DFT results

r2SCAN+rVV10 run on Rb4U3S10 (#65) finished: centroid of the occupied S 3p PDOS (E_VBM = 0) = -1.96 eV
r2SCAN+rVV10 run on neptunyl(VI) fluoride (NpO2F2) (#166) finished: centroid of the occupied Np 6d PDOS (E_VBM = 0) = -4.35 eV, centroid of the occupied Np 5f PDOS (E_VBM = 0) = -2.04 eV, centroid of the occupied O 2p PDOS (E_VBM = 0) = -3.22 eV